Simulation summary

- amorphous In-Ga oxide (In:Ga = 1:1), O atom (bonded to 3 In and 1 Ga; 3.30 Å from the defect) at interstitial H (charge -1; as a hydroxyl; nearest metals Ga at 2.3 Å, Ga at 2.6 Å, In at 2.6 Å, Ga at 2.6 Å and In at 2.7 Å): LAK on r2SCAN geometries (remark: such values missed their lab check; a learned potential made the glass; metals trap two of the electrons, and in HSE06 such forms are almost never as stable as charge +1; includes a lasting rearrangement of the glass) quadrupole coupling C_Q of ¹⁷O 1.68 MHz
- a-InGaZnO (In:Ga:Zn = 2:3:1), O atom (bonded to 2 In, 1 Ga and 1 Zn; 3.19 Å from the defect) at an O vacancy (charge +2; the missing O was bonded to 2 In and 2 Zn; nearest metals In at 1.8 Å, Zn at 2.0 Å, Zn at 2.3 Å, In at 3.0 Å and Ga at 3.3 Å): HSE06 on r2SCAN geometries (remark: such values missed their lab check; a learned potential made the glass) quadrupole coupling C_Q of ¹⁷O 3.54 MHz
- non-crystalline In-Zn oxide of metal composition In:Zn = 1:5, O atom (neighbours Zn at 1.90 Å (which has 4 O), Zn at 1.93 Å (4 O), Zn at 1.97 Å (3 O), In at 2.22 Å (6 O); 3.11 Å from the defect) at interstitial H (charge -1; as H on metal; nearest metals Zn at 1.6 Å, In at 1.9 Å, Zn at 2.2 Å, Zn at 3.1 Å and In at 3.2 Å): HSE06 on r2SCAN geometries (remark: such values missed their lab check; a learned potential made the glass; usually not the lowest form at this charge; includes a lasting rearrangement of the glass) quadrupole coupling C_Q of ¹⁷O -2.13 MHz, field-gradient asymmetry η 0.72
- non-crystalline Ga-Zn oxide of metal composition Ga:Zn = 1:5, O atom (bonded to 4 Zn; 2.53 Å from the defect) at an O vacancy holding two H (charge 0; as two H on metals; the missing O was bonded to 4 Zn; nearest metals Zn at 1.6 Å, Zn at 2.1 Å, Zn at 2.1 Å, Zn at 2.7 Å and Zn at 3.5 Å): DFT (r2SCAN) (remark: such values missed their lab check; a learned potential made the glass; includes a lasting rearrangement of the glass) quadrupole coupling C_Q of ¹⁷O -2.24 MHz, field-gradient asymmetry η 0.55
- amorphous InGaZnO4 of low density (5.53 g/cm³), O atom (bonded to 3 In and 1 Ga; 3.61 Å from the defect) at an O vacancy with one H 2.5 Å away (charge -1; as H on metal; the missing O was bonded to 4 In; the metals nearest to the vacant site are In at 1.9 Å, In at 2.0 Å, In at 2.5 Å, In at 2.7 Å and Ga at 3.6 Å): HSE06 on r2SCAN geometries (remark: such values missed their lab check; a learned potential made the glass; metals trap two of the electrons, and in HSE06 such forms are almost never as stable as charge +1; includes a lasting rearrangement of the glass) quadrupole coupling C_Q of ¹⁷O 3.06 MHz
- amorphous In-Ga-Zn oxide (In:Ga:Zn = 1:1:4), O atom (bonded to 4 Zn; 3.26 Å from the defect) at an O vacancy with one H 2.9 Å away (charge -1; as H on metal; the missing O was bonded to 4 Zn; the metals nearest to the vacant site are Zn at 1.1 Å, Zn at 1.6 Å, Zn at 2.2 Å, Zn at 3.2 Å and Zn at 3.3 Å): LAK on r2SCAN geometries (remark: such values missed their lab check; a learned potential made the glass; metals trap two of the electrons, and in HSE06 such forms are almost never as stable as charge +1; includes a lasting rearrangement of the glass) quadrupole coupling C_Q of ¹⁷O -2.08 MHz
- amorphous In-Ga-Zn oxide (In:Ga:Zn = 1:3:2), O atom (bonded to 1 In, 1 Ga and 1 Zn; 3.51 Å from the defect) at an O vacancy (charge +2; the missing O was bonded to 1 In, 1 Ga and 2 Zn; nearest metals Ga at 2.0 Å, Zn at 2.1 Å, Zn at 2.5 Å, In at 2.7 Å and Ga at 3.5 Å): HSE06 on r2SCAN geometries (remark: such values missed their lab check; a learned potential made the glass; includes a lasting rearrangement of the glass) quadrupole coupling C_Q of ¹⁷O 4.28 MHz
- a-InGaZnO (In:Ga:Zn = 2:1:1), O atom (bonded to 2 In and 2 Zn at 1.91 to 2.33 Å), defect-free, quenched sample 8: r2SCAN with semicore states (remark: such values missed their lab check; a learned potential made the glass) quadrupole coupling C_Q of ¹⁷O 3.19 MHz
- amorphous In-Ga-Zn oxide (In:Ga:Zn = 3:1:1), O atom (bonded to 3 In and 1 Ga; 3.01 Å from the defect) at an O vacancy (charge +2; the missing O was bonded to 3 In and 1 Zn; nearest metals In at 2.2 Å, In at 2.4 Å, Zn at 2.7 Å, In at 2.7 Å and Zn at 2.9 Å): LAK on r2SCAN geometries (remark: such values missed their lab check; a learned potential made the glass) quadrupole coupling C_Q of ¹⁷O 1.24 MHz
- a-InGaZnO (In:Ga:Zn = 4:1:1), O atom (bonded to 3 In; 3.77 Å from the defect) at an O vacancy holding one H (charge -1; as H on metal; the missing O was bonded to 3 In; nearest metals In at 1.4 Å, In at 2.2 Å, In at 2.6 Å, In at 3.6 Å and Ga at 3.8 Å): HSE06 on r2SCAN geometries (remark: such values missed their lab check; a learned potential made the glass; metals trap two of the electrons, and in HSE06 such forms are almost never as stable as charge +1; includes a lasting rearrangement of the glass) quadrupole coupling C_Q of ¹⁷O 5.74 MHz
- non-crystalline In-Zn oxide of metal composition In:Zn = 1:1, O atom (bonded to 2 In and 2 Zn; 2.55 Å from the defect) at an O vacancy (charge +2; the missing O was bonded to 4 In; nearest metals In at 2.2 Å, In at 2.3 Å, In at 2.4 Å, In at 2.8 Å and Zn at 3.2 Å): LAK on r2SCAN geometries (remark: such values missed their lab check; a learned potential made the glass) quadrupole coupling C_Q of ¹⁷O 3.42 MHz
- a-InGaZnO (In:Ga:Zn = 1:3:6), O atom (bonded to 1 Ga and 2 Zn; to 1 Ga and 3 Zn without the defect; 2.73 Å from the defect) at an O vacancy (charge 0; the missing O was bonded to 1 Ga and 3 Zn; nearest metals Ga at 1.6 Å, Zn at 1.7 Å, Zn at 1.8 Å, Zn at 2.7 Å and Zn at 3.0 Å): HSE06 on r2SCAN geometries (remark: such values missed their lab check; a learned potential made the glass) quadrupole coupling C_Q of ¹⁷O 3.37 MHz
- amorphous In-Ga-Zn oxide (In:Ga:Zn = 1:2:1), O atom (bonded to 2 Ga and 1 Zn; 2.77 Å from the defect) at interstitial H (charge -1; as a hydroxyl; nearest metals Zn at 2.3 Å, Ga at 2.6 Å, In at 2.7 Å, In at 2.7 Å and In at 2.8 Å): LAK on r2SCAN geometries (remark: such values missed their lab check; a learned potential made the glass; metals trap two of the electrons, and in HSE06 such forms are almost never as stable as charge +1; includes a lasting rearrangement of the glass) quadrupole coupling C_Q of ¹⁷O 4.70 MHz
- non-crystalline Ga-Zn oxide of metal composition Ga:Zn = 1:2, O atom (bonded to 1 Ga and 3 Zn; 2.54 Å from the defect) at an O vacancy with one H 3.8 Å away (charge -1; as H on metal; the missing O was bonded to 2 Ga and 1 Zn; the metals nearest to the vacant site are Zn at 1.7 Å, Ga at 1.8 Å, Zn at 2.1 Å, Zn at 2.4 Å and Zn at 2.8 Å): LAK on r2SCAN geometries (remark: such values missed their lab check; a learned potential made the glass; metals trap two of the electrons, and in HSE06 such forms are almost never as stable as charge +1) quadrupole coupling C_Q of ¹⁷O -2.68 MHz
- a-InGaZnO (In:Ga:Zn = 3:2:1), O atom (bonded to 3 Ga and 1 Zn; 2.68 Å from the defect) at interstitial H (charge -1; as H on metal; nearest metals In at 1.8 Å, Ga at 2.0 Å, Zn at 2.0 Å, Ga at 2.8 Å and Ga at 3.1 Å): LAK on r2SCAN geometries (remark: such values missed their lab check; a learned potential made the glass; usually not the lowest form at this charge) quadrupole coupling C_Q of ¹⁷O -1.82 MHz
- amorphous Ga-Zn oxide (Ga:Zn = 2:1), O atom (bonded to 2 Ga and 1 Zn; 3.67 Å from the defect) at interstitial H (charge -1; as H on metal; nearest metals Ga at 1.5 Å, Ga at 2.6 Å, Ga at 2.8 Å, Ga at 3.1 Å and Zn at 3.1 Å): LAK on r2SCAN geometries (remark: such values missed their lab check; a learned potential made the glass; usually not the lowest form at this charge; includes a lasting rearrangement of the glass) quadrupole coupling C_Q of ¹⁷O 5.26 MHz
- non-crystalline In-Zn oxide of metal composition In:Zn = 1:2, O atom (bonded to 2 In and 2 Zn; 3.23 Å from the defect) at interstitial H (charge -1; as H on metal; nearest metals Zn at 1.6 Å, In at 2.2 Å, Zn at 2.4 Å, In at 3.1 Å and Zn at 3.1 Å): DFT (r2SCAN) (remark: such values missed their lab check; a learned potential made the glass; usually not the lowest form at this charge) quadrupole coupling C_Q of ¹⁷O 2.63 MHz, field-gradient asymmetry η 0.56
- non-crystalline In-Ga oxide of metal composition In:Ga = 1:5, O atom (bonded to 1 In and 2 Ga; 2.91 Å from the defect) at interstitial H (charge -1; as a hydroxyl; nearest metals In at 2.5 Å, Ga at 2.6 Å, Ga at 2.6 Å, In at 3.0 Å and Ga at 3.2 Å): HSE06 on r2SCAN geometries (remark: such values missed their lab check; a learned potential made the glass; metals trap two of the electrons, and in HSE06 such forms are almost never as stable as charge +1) quadrupole coupling C_Q of ¹⁷O 6.14 MHz
- amorphous In2O3, O atom (bonded to 4 In; 2.71 Å from the defect) at an O vacancy holding one H (charge +1; as H on metal; the missing O was bonded to 4 In; nearest metals In at 2.0 Å, In at 2.3 Å, In at 2.4 Å, In at 2.8 Å and In at 4.0 Å): LAK on r2SCAN geometries (remark: such values missed their lab check; a learned potential made the glass) quadrupole coupling C_Q of ¹⁷O 1.97 MHz
- a-InGaZnO (In:Ga:Zn = 2:1:3), O atom (bonded to 2 In and 2 Zn; 3.31 Å from the defect) at an O vacancy with one H 3.6 Å away (charge -1; as H on metal; the missing O was bonded to 1 In, 2 Ga and 1 Zn; the metals nearest to the vacant site are Ga at 1.3 Å, In at 1.7 Å, Zn at 2.7 Å, Ga at 3.1 Å and Zn at 3.3 Å): LAK on r2SCAN geometries (remark: such values missed their lab check; a learned potential made the glass; metals trap two of the electrons, and in HSE06 such forms are almost never as stable as charge +1; the sign means little, as η is near 1) quadrupole coupling C_Q of ¹⁷O -2.31 MHz
- non-crystalline Ga-Zn oxide of metal composition Ga:Zn = 5:1, O atom (bonded to 2 Ga and 2 Zn; 2.63 Å from the defect) at an O vacancy with one H 2.4 Å away (charge -1; as H on metal; the missing O was bonded to 2 Ga and 1 Zn; the metals nearest to the vacant site are Ga at 1.5 Å, Zn at 1.7 Å, Ga at 2.1 Å, Ga at 2.6 Å and Ga at 2.9 Å): DFT (r2SCAN) (remark: such values missed their lab check; a learned potential made the glass; metals trap two of the electrons) quadrupole coupling C_Q of ¹⁷O -3.51 MHz, field-gradient asymmetry η 0.53
- a-InGaZnO (In:Ga:Zn = 1:1:2), O atom (bonded to 2 In and 1 Ga; 2.72 Å from the defect) at an O vacancy with one H 3.1 Å away (charge -1; as H on metal; the missing O was bonded to 2 Ga and 1 Zn; the metals nearest to the vacant site are In at 1.8 Å, Zn at 2.1 Å, Ga at 2.7 Å, In at 3.0 Å and Ga at 3.1 Å): HSE06 on r2SCAN geometries (remark: such values missed their lab check; a learned potential made the glass; it may ionize in a larger cell; metals trap two of the electrons, and in HSE06 such forms are almost never as stable as charge +1) quadrupole coupling C_Q of ¹⁷O 4.89 MHz
- non-crystalline In-Ga oxide of metal composition In:Ga = 1:2, O atom (bonded to 1 In and 2 Ga; 1.94 Å from the defect) at interstitial H (charge -1; as a hydroxyl; nearest metals Ga at 2.3 Å, In at 2.5 Å, In at 2.5 Å, In at 2.8 Å and Ga at 3.1 Å): HSE06 on r2SCAN geometries (remark: such values missed their lab check; a learned potential made the glass; metals trap two of the electrons, and in HSE06 such forms are almost never as stable as charge +1; includes a lasting rearrangement of the glass) quadrupole coupling C_Q of ¹⁷O 4.78 MHz
- non-crystalline In-Zn oxide of metal composition In:Zn = 2:1, O atom (bonded to 3 In; 2.64 Å from the defect) at an O vacancy holding one H (charge -1; as H on metal; the missing O was bonded to 3 In; nearest metals In at 1.7 Å, In at 2.3 Å, In at 2.5 Å, In at 3.0 Å and In at 3.0 Å): LAK on r2SCAN geometries (remark: such values missed their lab check; a learned potential made the glass; the structure isn't a minimum in HSE06; it may ionize in a larger cell; metals trap two of the electrons, and in HSE06 such forms are almost never as stable as charge +1) quadrupole coupling C_Q of ¹⁷O 4.61 MHz